Computed values

At the r2SCAN+rVV10 level, the etch step (*O)2SiF2 + HCl(g) + NH3(g) → (*O)SiClF2 + *OH + NH3(g) (HCl breaking the Si-O back bond, with NH3 as the proton's relay; once the site has reacted with 1 HF) on α-cristobalite SiO2(101) with 4.9 single silanols per nm² (1.63 nm² cell) (remark: this method missed its lab check on barriers; a higher saddle may lie on the way; the saddle covers only a later part of the step; the saddle covers only part of the step) shows a reverse activation energy relative to the adsorbed products of 0.06 eV.